Calculated properties

Sr2CaReO6 (space group P2_1/c, #14) by r2SCAN → quadrupole coupling size (Ca) 0.906 MHz, highest NQR line (Ca) 0.187 MHz, field gradient Vzz (Re) 18.9 ×10²¹ V/m², field gradient's asymmetry (Re) 0.58, quadrupole coupling size (Re) 888 MHz, highest NQR line (Re) 252 MHz
Ta2V3Ge (space group P6_3/mmc, #194) by r2SCAN → quadrupole coupling size (V) 2.67 MHz, highest NQR line (V) 0.568 MHz, field gradient Vzz (Ge) -9.10 ×10²¹ V/m², field gradient's asymmetry (Ge) 0.00, quadrupole coupling size (Ge) 43.1 MHz, highest NQR line (Ge) 7.19 MHz
Y3RhAl3Sn2 (space group P-62m, #189) by r2SCAN → quadrupole coupling size (Al) 9.81 MHz, highest NQR line (Al) 2.94 MHz, field gradient Vzz (Sn) -14.9 ×10²¹ V/m², field gradient's asymmetry (Sn) 0.00
Sc3IrGaAl2Ge2 (space group Amm2, #38) by r2SCAN → quadrupole coupling size (Al) 10.8 MHz, highest NQR line (Al) 3.06 MHz, field gradient Vzz (Ge) -6.25 ×10²¹ V/m², field gradient's asymmetry (Ge) 0.62, quadrupole coupling size (Ge) 29.6 MHz, highest NQR line (Ge) 4.78 MHz